Calculations on MgNi<sub>2</sub>Ga (P6<sub>3</sub>/mmc, no. 194) with LDA yield a ΔE<sub>f</sub> of -0.3 eV atom⁻¹.

Calculations on Y<sub>6</sub>NiPdAg<sub>4</sub> (C2/m, no. 12) with r²SCAN yield a DOS within ~0.4 eV of E<sub>F</sub> of 0.655 states/eV per atom, a highest Gamma-point phonon wavenumber of the calculated cell of 170.4 cm⁻¹ and an excess enthalpy over a mechanical mixture of P-3m1 Y<sub>3</sub>PdAg<sub>2</sub> and P-3m1 Y<sub>3</sub>NiAg<sub>2</sub> of -0.990 meV atom⁻¹.

Calculations on Lu<sub>2</sub>AgO<sub>2</sub> (I4/mmm, no. 139) with r²SCAN yield a theoretical density of 9.640 g/cc, an avg. NN distance r<sub>NN</sub> of 2.400 angstrom and an average distance from Lu to its 4 nearest neighbors of 2.183 angstrom.

With PBEsol, we obtain for Hf2NbAu (P4/mmm) a cell volume per atom of 19 A^3/atom.

Calculations on KYF<sub>4</sub> (P4/mmm, no. 123) with TPSS (remark: doubtful) yield a hole effective mass (harmonic mean over directions) of 2.488 m₀.

With r²SCAN, we obtain for MgHgZnSSe2 (Cc) a highest Gamma-point phonon wavenumber of the calculated cell of 340.8 cm⁻¹ and an excess enthalpy over a mechanical mixture of Imm2 Mg<sub>2</sub>ZnSSe<sub>2</sub> and Imm2 Hg<sub>2</sub>ZnSSe<sub>2</sub> of 1.197 meV atom⁻¹.

With PBEsol+DMFT, we obtain for NbGe<sub>2</sub> (Fddd, no. 70) a maximum long-time d-shell magnetic moment in the paramagnetic phase of 0.069 μB, a largest equal-time local magnetic moment of any d shell of 1.729 μB and a quasiparticle mass enhancement of 1.077.

Calculations on Al2B4As3Sb3 (P3m1) with r2SCAN+SOC yield a cell volume per atom of 19 A^3/atom.

Calculations on Sr<sub>2</sub>SeI<sub>2</sub> (P-3m1, no. 164) with vdW-DF2 yield an electron effective mass m* of 0.61 m₀.

With PBEsol, we obtain for CoW (Pm-3m, no. 221) (constrained to the CoFe lattice) a total magnetic moment per atom of 0.0 Bohr magnetons per atom.

With GAM, we obtain for BeCdHg<sub>2</sub>Te<sub>4</sub> (I-4, no. 82) an aggregate shear-wave velocity V<sub>S</sub> of 1.568 km s⁻¹ and a θ<sub>D</sub> from elastic constants of 159.9 K.

Calculations on ordered GaP<sub>0.5</sub>Sb<sub>0.5</sub> (R3m, no. 160) (+1.2% biaxial strain parallel to (0001)) with r2SCAN+rVV10 yield a cell volume per atom of 25 A^3/atom.